Simulation summary

IrPt₄ (space group #87), +2% strain along the [110] axis, no transverse cell relaxation / DFT (PBEsol) / electronic density of states near the Fermi level (within about 0.2 eV): 1.575 states/eV per atom / total energy per atom referenced to zero strain: 7.598 meV atom⁻¹ / axial stress under uniaxial loading (tensile positive): 7.749 GPa
Ti₂V₃Ni (space group #166) / DFT (PBEsol) / electronic density of states near the Fermi level (within about 0.2 eV): 0.935 states/eV per atom
LaSc₄ (space group #139) / DFT-LDA / electronic density of states near the Fermi level (within about 0.2 eV): 1.868 states/eV per atom
Mo2PtNi (space group Pmmm) / DFT-LDA / electronic density of states near the Fermi level (within about 0.2 eV): 0.846 states/eV per atom / mean carrier speed at the Fermi energy: 3.619 10⁵ m/s